DFT results

Formula & System & Theory & Remark & Result \\
\hline
amorphous In-Ga-Zn oxide (In:Ga:Zn = 1:3:2) & O atom (of a hydroxyl; neighbours Ga at 1.89 Å (which has 4 O), Zn at 2.10 Å (4 O); H at 0.970 Å; 0.97 Å from the defect) at interstitial H (charge +1; as a hydroxyl; nearest metals Ga at 2.3 Å, Zn at 2.4 Å, Ga at 3.3 Å, Zn at 3.3 Å and Zn at 3.4 Å), 1 eV broadening, energy scale calibrated to ZnO's measured peak & LAK with a full core hole on r2SCAN geometries & such values missed their lab check; a learned potential made the glass & X-ray absorption onset E$_{onset}$ at the O K edge (0.25 Mb criterion) 533.42 eV; normalized first moment of the O K-edge XAS spectrum over 528–548 eV 539.11 eV; O K-edge XANES peak energy (peak 1 of 2) 535.4 eV; position of the 2nd of 2 oxygen K-edge absorption peaks 542.2 eV \\
underdense amorphous InGaZnO$_4$ of density 4.75 g/cm³ & O atom (of a hydroxyl; neighbours Zn at 2.09 Å (which has 4 O), Zn at 2.11 Å (4 O), In at 2.26 Å (6 O); H at 0.975 Å; 0.98 Å from the defect) at interstitial H (charge +1; as a hydroxyl; nearest metals Zn at 2.4 Å, In at 2.5 Å, Zn at 2.6 Å, Ga at 3.3 Å and Ga at 3.7 Å), broadening of 1 eV, energy axis shifted so the ZnO peak matches experiment & LAK with a full core hole on r2SCAN geometries & such values missed their lab check; a learned potential made the glass & X-ray absorption onset E$_{onset}$ at the O K edge (0.25 Mb criterion) 533.39 eV; normalized first moment of the O K-edge XAS spectrum over 528–548 eV 538.99 eV; O K-edge XANES peak energy (peak 1 of 3) 535.5 eV; position of the 2nd of 3 oxygen K-edge absorption peaks 536.8 eV; E$_{peak}$ (O K-edge absorption, peak 3 of 3) 541.2 eV \\
amorphous In-Ga-Zn oxide (In:Ga:Zn = 1:1:4) & O atom (neighbours Ga at 1.83 Å (which has 5 O), Zn at 1.95 Å (4 O), In at 2.06 Å (6 O)), defect-free, quenched sample 3, 1 eV broadening, energy scale calibrated to ZnO's measured peak & r2SCAN with a full core hole & such values missed their lab check; a learned potential made the glass & X-ray absorption onset E$_{onset}$ at the O K edge (0.25 Mb criterion) 532.16 eV; normalized first moment of the O K-edge XAS spectrum over 528–548 eV 539.00 eV; O K-edge XANES peak energy (peak 1 of 3) 534.0 eV; position of the 2nd of 3 oxygen K-edge absorption peaks 539.9 eV; E$_{peak}$ (O K-edge absorption, peak 3 of 3) 545.5 eV \\
amorphous oxide of In and Ga in the atomic ratio 1:1 & O atom (neighbours Ga at 1.88 Å (which has 5 O), In at 2.05 Å (6 O), In at 2.32 Å (7 O)), non-defective cell, melt-quench realization 1, spectrum broadened by 1 eV, photon energies calibrated using the experimental ZnO peak & LAK with a full core hole on r2SCAN geometries & such values missed their lab check; a learned potential made the glass & X-ray absorption onset E$_{onset}$ at the O K edge (0.25 Mb criterion) 531.27 eV; normalized first moment of the O K-edge XAS spectrum over 528–548 eV 538.37 eV; O K-edge XANES peak energy (peak 1 of 2) 533.2 eV; position of the 2nd of 2 oxygen K-edge absorption peaks 538.4 eV \\
amorphous In-Ga-Zn-O (In:Ga:Zn = 2:1:1) & O atom (neighbours Zn at 2.00 Å (which has 3 O), In at 2.06 Å (5 O), In at 2.11 Å (5 O); 2.92 Å from the defect) at an O vacancy (charge 0; the missing O was bonded to 3 In and 1 Zn; nearest metals Zn at 1.8 Å, In at 1.9 Å, In at 2.1 Å, In at 2.2 Å and In at 3.6 Å), broadening of 1 eV, energy axis shifted so the ZnO peak matches experiment & r2SCAN with half a core hole & such values missed their lab check; a learned potential made the glass; includes a lasting rearrangement of the glass & X-ray absorption onset E$_{onset}$ at the O K edge (0.25 Mb criterion) 530.53 eV; normalized first moment of the O K-edge XAS spectrum over 528–548 eV 538.59 eV; O K-edge XANES peak energy (peak 1 of 3) 532.9 eV; position of the 2nd of 3 oxygen K-edge absorption peaks 538.5 eV; E$_{peak}$ (O K-edge absorption, peak 3 of 3) 545.0 eV \\
amorphous In-Ga-Zn-O (In:Ga:Zn = 1:2:1) & O atom (neighbours Ga at 1.82 Å (which has 5 O), In at 2.11 Å (6 O), In at 2.16 Å (5 O)), non-defective cell, melt-quench realization 1, spectrum broadened by 1 eV, photon energies calibrated using the experimental ZnO peak & r2SCAN with half a core hole & such values missed their lab check; a learned potential made the glass & X-ray absorption onset E$_{onset}$ at the O K edge (0.25 Mb criterion) 531.78 eV; normalized first moment of the O K-edge XAS spectrum over 528–548 eV 539.01 eV; O K-edge XANES peak energy (peak 1 of 4) 533.0 eV; position of the 2nd of 4 oxygen K-edge absorption peaks 535.8 eV; E$_{peak}$ (O K-edge absorption, peak 3 of 4) 541.2 eV; 4th peak energy in O K-XANES (of 4 peaks) 545.8 eV \\
amorphous In-Ga-Zn-O (In:Ga:Zn = 3:1:2) & O atom (neighbours Ga at 1.83 Å (which has 5 O), Zn at 1.90 Å (4 O), In at 2.12 Å (6 O)), non-defective cell, melt-quench realization 4, spectrum broadened by 1 eV, photon energies calibrated using the experimental ZnO peak & LAK with a full core hole on r2SCAN geometries & such values missed their lab check; a learned potential made the glass & X-ray absorption onset E$_{onset}$ at the O K edge (0.25 Mb criterion) 532.01 eV; normalized first moment of the O K-edge XAS spectrum over 528–548 eV 538.84 eV; O K-edge XANES peak energy (peak 1 of 4) 533.9 eV; position of the 2nd of 4 oxygen K-edge absorption peaks 539.7 eV; E$_{peak}$ (O K-edge absorption, peak 3 of 4) 543.8 eV; 4th peak energy in O K-XANES (of 4 peaks) 545.8 eV \\
amorphous In-Ga-Zn-O (In:Ga:Zn = 1:3:6) & O atom (neighbours Zn at 1.93 Å (which has 4 O), Zn at 1.99 Å (4 O), Ga at 2.06 Å (5 O), In at 2.12 Å (6 O)), non-defective cell, melt-quench realization 4, spectrum broadened by 1 eV, photon energies calibrated using the experimental ZnO peak & LAK with a full core hole on r2SCAN geometries & such values missed their lab check; a learned potential made the glass & X-ray absorption onset E$_{onset}$ at the O K edge (0.25 Mb criterion) 532.38 eV; normalized first moment of the O K-edge XAS spectrum over 528–548 eV 538.80 eV; O K-edge XANES peak energy (peak 1 of 3) 534.8 eV; position of the 2nd of 3 oxygen K-edge absorption peaks 538.1 eV; E$_{peak}$ (O K-edge absorption, peak 3 of 3) 540.6 eV \\
amorphous In2O3 & O atom (of a hydroxyl; neighbours In at 2.27 Å (which has 6 O), In at 2.33 Å (6 O); H at 0.978 Å; 0.98 Å from the defect) at interstitial H (charge +1; as a hydroxyl; nearest metals In at 2.6 Å, In at 2.8 Å, In at 2.9 Å, In at 3.2 Å and In at 3.3 Å), 1 eV broadening, energy scale calibrated to ZnO's measured peak & LAK with a full core hole on r2SCAN geometries & such values missed their lab check; a learned potential made the glass & X-ray absorption onset E$_{onset}$ at the O K edge (0.25 Mb criterion) 533.02 eV; normalized first moment of the O K-edge XAS spectrum over 528–548 eV 538.38 eV; O K-edge XANES peak energy (peak 1 of 2) 535.6 eV; position of the 2nd of 2 oxygen K-edge absorption peaks 539.0 eV \\
amorphous In-Ga-Zn-O (In:Ga:Zn = 2:1:2) & O atom (neighbours Zn at 2.05 Å (which has 4 O), In at 2.16 Å (5 O), In at 2.32 Å (5 O), In at 2.32 Å (5 O)), non-defective cell, melt-quench realization 1, spectrum broadened by 1 eV, photon energies calibrated using the experimental ZnO peak & r2SCAN with half a core hole & such values missed their lab check; a learned potential made the glass & X-ray absorption onset E$_{onset}$ at the O K edge (0.25 Mb criterion) 530.82 eV; normalized first moment of the O K-edge XAS spectrum over 528–548 eV 538.28 eV; O K-edge XANES peak energy (peak 1 of 4) 532.7 eV; position of the 2nd of 4 oxygen K-edge absorption peaks 535.5 eV; E$_{peak}$ (O K-edge absorption, peak 3 of 4) 540.2 eV; 4th peak energy in O K-XANES (of 4 peaks) 546.3 eV \\
amorphous-phase Ga$_2$O$_3$ & O atom (neighbours Ga at 1.84 Å (which has 4 O), Ga at 1.87 Å (4 O), Ga at 2.01 Å (5 O)), non-defective cell, melt-quench realization 4, spectrum broadened by 1 eV, photon energies calibrated using the experimental ZnO peak & LAK with a full core hole on r2SCAN geometries & such values missed their lab check; a learned potential made the glass & X-ray absorption onset E$_{onset}$ at the O K edge (0.25 Mb criterion) 532.65 eV; normalized first moment of the O K-edge XAS spectrum over 528–548 eV 539.20 eV; O K-edge XANES peak energy (peak 1 of 3) 534.2 eV; position of the 2nd of 3 oxygen K-edge absorption peaks 539.1 eV; E$_{peak}$ (O K-edge absorption, peak 3 of 3) 546.0 eV \\
amorphous In-Ga-Zn-O (In:Ga:Zn = 4:1:1) & O atom (neighbours Zn at 1.96 Å (which has 4 O), In at 2.02 Å (5 O), In at 2.12 Å (6 O)), non-defective cell, melt-quench realization 2, spectrum broadened by 1 eV, photon energies calibrated using the experimental ZnO peak & r2SCAN with a full core hole & such values missed their lab check; a learned potential made the glass & X-ray absorption onset E$_{onset}$ at the O K edge (0.25 Mb criterion) 531.26 eV; normalized first moment of the O K-edge XAS spectrum over 528–548 eV 538.43 eV; O K-edge XANES peak energy (peak 1 of 3) 533.0 eV; position of the 2nd of 3 oxygen K-edge absorption peaks 538.7 eV; E$_{peak}$ (O K-edge absorption, peak 3 of 3) 541.0 eV \\
amorphous In-Ga-Zn-O (In:Ga:Zn = 10:1:1) & O atom (of a hydroxyl; neighbours In at 2.07 Å (which has 6 O), In at 2.26 Å (6 O); H at 0.984 Å; 0.98 Å from the defect) at interstitial H (charge +1; as a hydroxyl; nearest metals Ga at 2.4 Å, In at 2.6 Å, In at 2.9 Å, In at 3.1 Å and In at 3.3 Å), broadening of 1 eV, energy axis shifted so the ZnO peak matches experiment & LAK with a full core hole on r2SCAN geometries & such values missed their lab check; a learned potential made the glass; includes a lasting rearrangement of the glass & X-ray absorption onset E$_{onset}$ at the O K edge (0.25 Mb criterion) 532.86 eV; normalized first moment of the O K-edge XAS spectrum over 528–548 eV 539.35 eV; O K-edge XANES peak energy (peak 1 of 2) 535.8 eV; position of the 2nd of 2 oxygen K-edge absorption peaks 539.8 eV \\
amorphous In-Zn oxide (In:Zn = 1:1) & O atom (neighbours In at 2.02 Å (which has 4 O), In at 2.04 Å (5 O), In at 2.27 Å (6 O)), defect-free, quenched sample 2, 1 eV broadening, energy scale calibrated to ZnO's measured peak & LAK with a full core hole on r2SCAN geometries & such values missed their lab check; a learned potential made the glass & X-ray absorption onset E$_{onset}$ at the O K edge (0.25 Mb criterion) 530.71 eV; normalized first moment of the O K-edge XAS spectrum over 528–548 eV 538.18 eV; O K-edge XANES peak energy (peak 1 of 4) 532.4 eV; position of the 2nd of 4 oxygen K-edge absorption peaks 536.9 eV; E$_{peak}$ (O K-edge absorption, peak 3 of 4) 539.0 eV; 4th peak energy in O K-XANES (of 4 peaks) 546.2 eV \\